As for Ge in plane 2 (site 2, with 4 Ge as neighbours) at a contact of amorphous Ti0.50Ge0.50 on Ge, sample 1 | r²SCAN (our DFT code, unrelaxed) | E_seg (bulk → site) -0.4 eV | ΔΦBn -0.347 eV
substitutional B on Si site 2 of plane 2, with 4 Si nearest neighbors, in sample 4 of an amorphous Ni0.50Si0.50 contact to Si | r²SCAN (VASP, relaxed) | E_seg (bulk → site) -0.0854 eV | ΔΦBn 0.278 eV | excess volume introduced by the dopant -11.9 Å^3
Ga for Si in the film (site 7, with 4 Ti, 2 Ge and 2 Si as neighbours) at a contact of amorphous Ti0.33(Si,Ge)0.67 on Si0.5Ge0.5, sample 4 | HSE06 + spin-orbit coupling | E_seg (bulk → site) -0.616 eV | ΔΦBn 0.00839 eV
P for Si in plane 5 (site 3, with 1 Ge and 3 Si as neighbours) at a contact of amorphous Ti0.50(Si,Ge)0.50 on Si0.5Ge0.5, wide sample 3 | HSE06 + spin-orbit coupling | E_seg (bulk → site) -0.823 eV | ΔΦBn -0.457 eV
amorphous Ti0.50Si0.50 contact on Si (sample 6) with Se in place of the Si atom at site 4 in the film (adjacent to 6 Ti and 1 Si) | PET-MAD (a learned potential, unrelaxed) | E_seg (bulk → site) -2.33 eV
interstitial S in the amorphous film of an a-Ti0.50Si0.50/Si contact (site 1, 1 Ti and 5 Si neighbors, wide sample 4) | HSE06 + spin-orbit coupling | E_seg (bulk → site) -2.30 eV | ΔΦBn -0.0173 eV
substitutional Ga on Si site 3 of plane 3, with 4 Si nearest neighbors, in sample 2 of an amorphous Co0.50Si0.50 contact to Si | r²SCAN (VASP, relaxed) | E_seg (bulk → site) -0.212 eV | ΔΦBn 0.336 eV | excess volume introduced by the dopant 0.159 Å^3
Se impurity on the Si site surrounded by 6 Ti and 1 Si (site 20) in the amorphous layer of an a-Ti0.50(Si,Ge)0.50/Si0.5Ge0.5 contact (wide sample 9) | PET-MAD (a learned potential, unrelaxed) | E_seg (bulk → site) -2.27 eV
sample 4 of the a-Ti0.33(Si,Ge)0.67/Si0.5Ge0.5 contact stack with Al in place of Ge in the film (site 4, coordination shell of 2 Ti, 3 Ge and 1 Si) | r²SCAN (VASP, relaxed) | E_seg (bulk → site) -1.04 eV | ΔΦBn 0.00417 eV | excess volume introduced by the dopant -0.355 Å^3
sample 4 of the junction between amorphous Ti0.50Si0.50 and the underlying Si with one B atom in an interstice of the film (site 2, coordination shell of 1 Ti and 2 Si) | HSE06 (our DFT code, unrelaxed) | E_seg (bulk → site) 0.608 eV | ΔΦBn 0.148 eV
In for Si in plane 2 (site 2, with 4 Si as neighbours) at a contact of amorphous Ti0.50Si0.50 on Si, sample 25 | r²SCAN (VASP, relaxed, spin orbit: False) | E_seg (bulk → site) -1.10 eV | ΔΦBn 0.282 eV | excess volume introduced by the dopant 7.37 Å^3
amorphous Ti0.50Ge0.50 contact on Ge (sample 1) with B in place of the Ge atom at site 4 in the film (adjacent to 6 Ti and 2 Ge) | PET-MAD (a learned potential, unrelaxed) | E_seg (bulk → site) 0.128 eV
S for Si in the film (site 5, with 6 Ti, 1 Ge and 3 Si as neighbours) at a contact of amorphous Ti0.62(Si,Ge)0.38 on Si0.5Ge0.5, sample 4 | PET-MAD (a learned potential, unrelaxed) | E_seg (bulk → site) -0.869 eV
Sn-doped a-Ti0.50(Si,Ge)0.50/Si0.5Ge0.5 contact (wide-cell sample 2, dopant on Ge site 8 in plane 5, with 1 Ge and 3 Si neighbors) | r²SCAN (VASP, relaxed) | E_seg (bulk → site) -0.052 eV | ΔΦBn -0.00569 eV | excess volume introduced by the dopant 6.20 Å^3
As for Si in the film (site 9, with 7 Ti and 1 Si as neighbours) at a contact of amorphous Ti0.62Si0.38 on Si, sample 1 | HSE06 + spin-orbit coupling | E_seg (bulk → site) -1.11 eV | ΔΦBn -0.0784 eV
substitutional Sb on Si site 1 of plane 5, with 4 Si nearest neighbors, in sample 3 of an amorphous Mo0.33Si0.67 contact to Si | HSE06 + spin-orbit coupling | E_seg (bulk → site) -0.545 eV | ΔΦBn -1.33 eV
C for Si in plane 1 (site 1, with 1 Ti, 1 Ge and 3 Si as neighbours) at a contact of amorphous Ti0.50(Si,Ge)0.50 on Si0.5Ge0.5, sample 17 | r²SCAN (VASP, relaxed) | E_seg (bulk → site) -0.474 eV | ΔΦBn 0.218 eV | excess volume introduced by the dopant -16.4 Å^3
substitutional P on Si site 1 of plane 4, with 4 Si nearest neighbors, in sample 1 of an amorphous Ti0.33Si0.67 contact to Si | r²SCAN (VASP, unrelaxed, k points: 4) | E_seg (bulk → site) -0.492 eV | ΔΦBn -0.797 eV
substitutional As on Si site 1 of plane 2, with 4 Si nearest neighbors, in sample 3 of an amorphous Ni0.50Si0.50 contact to Si | HSE06 + spin-orbit coupling | E_seg (bulk → site) -1.06 eV | ΔΦBn -0.668 eV
amorphous Ti0.62Si0.38 contact on Si (sample 1) with Sn in place of the Si atom at site 7 in the film (adjacent to 7 Ti and 2 Si) | r²SCAN (VASP, relaxed, spin orbit: False) | E_seg (bulk → site) 0.61 eV | ΔΦBn -0.0504 eV | excess volume introduced by the dopant 8.20 Å^3
As-doped a-Ti0.50(Si,Ge)0.50/Si0.5Ge0.5 contact (wide-cell sample 7, dopant on Ge site 5 in plane 3, with 2 Ge and 2 Si neighbors) | r²SCAN (VASP, relaxed) | E_seg (bulk → site) -0.771 eV | ΔΦBn -0.237 eV | excess volume introduced by the dopant 0.218 Å^3
sample 14 of Si0.5Ge0.5 contacted by amorphous Ti0.50(Si,Ge)0.50 with the Si atom at site 1 of plane 4 (adjacent to 2 Ge and 2 Si) replaced by B | r²SCAN (VASP, unrelaxed) | E_seg (bulk → site) -0.312 eV | ΔΦBn 0.694 eV
substitutional As on Si site 3 of plane 3, with 4 Si nearest neighbors, in sample 4 of an amorphous Y0.33Si0.67 contact to Si | HSE06 (VASP, unrelaxed) | E_seg (bulk → site) -0.329 eV | ΔΦBn -1.10 eV
Se substituting for Si in atomic layer 1 of the interface between amorphous Co0.50Si0.50 and Si (site 2, coordinated by 3 Co and 4 Si, sample 1) | PET-MAD (a learned potential, unrelaxed) | E_seg (bulk → site) -0.499 eV
P-doped a-Ni0.50(Si,Ge)0.50/Si0.5Ge0.5 interface (sample 4, dopant on Si site 4 in layer 2, coordination 1 Ni + 2 Ge + 2 Si) | r²SCAN (VASP, relaxed) | E_seg (bulk → site) -1.07 eV | ΔΦBn -0.155 eV | excess volume introduced by the dopant 0.0118 Å^3
As substituting for Si in atomic layer 1 of the interface between amorphous Pt0.50Si0.50 and Si (site 1, coordinated by 2 Pt and 2 Si, sample 2) | r²SCAN (VASP, relaxed) | E_seg (bulk → site) -0.743 eV | ΔΦBn -0.144 eV | excess volume introduced by the dopant 5.24 Å^3
P for Si in the film (site 10, with 7 Ni and 2 Si as neighbours) at a contact of amorphous Ni0.50Si0.50 on Si, sample 3 | r²SCAN (VASP, relaxed) | E_seg (bulk → site) -0.0847 eV | ΔΦBn -0.0394 eV | excess volume introduced by the dopant 0.314 Å^3
substitutional As on Si site 1 of plane 4, with 4 Si nearest neighbors, in sample 1 of an amorphous Mo0.33Si0.67 contact to Si | HSE06 + spin-orbit coupling | E_seg (bulk → site) -0.5 eV | ΔΦBn -0.587 eV
substitutional carbon dopant at the amorphous-Ti0.50Si0.50-on-Si contact (wide sample 10, atomic layer 1, Si site 1, neighbouring atoms: 1 Ti and 4 Si) | HSE06 + spin-orbit coupling | E_seg (bulk → site) -0.392 eV | ΔΦBn 0.0383 eV
Sb_Ge in plane 2 of a-Ti0.50(Si,Ge)0.50/Si0.5Ge0.5 contact sample 15 (site 4, neighbours: 4 Ge) | HSE06 + spin-orbit coupling | E_seg (bulk → site) -1.10 eV | ΔΦBn -0.572 eV
substitutional Ga on Si site 1 of plane 2, with 4 Si nearest neighbors, in sample 23 of an amorphous Ti0.50Si0.50 contact to Si | r²SCAN (VASP, relaxed) | E_seg (bulk → site) -0.454 eV | ΔΦBn 0.219 eV | excess volume introduced by the dopant -0.157 Å^3
amorphous Ti0.50Ge0.50 contact on Ge (sample 1) with Se in place of the Ge atom at site 2 in the film (adjacent to 3 Ti and 2 Ge) | PET-MAD (a learned potential, unrelaxed) | E_seg (bulk → site) -2.76 eV